1. amorphous InGaZnO4, In atom (bonded to 6 O; 3.84 Å from the defect) at an O vacancy (charge +2; the missing O was bonded to 1 In, 1 Ga and 2 Zn; nearest metals Zn at 1.9 Å, Ga at 2.1 Å, Zn at 2.5 Å, In at 3.0 Å and Ga at 3.1 Å): r2SCAN (remark: not checked against measurements; a learned potential made the glass; without the cell's charged background, about 0.2 eV higher per unit of positive charge; with the core hole its sign may differ) initial-state In 1s binding-energy shift (relative to its element's mean in the defect-free film) -0.18 eV, initial-state In 1s binding-energy shift (relative to the same atom without the defect) 0.29 eV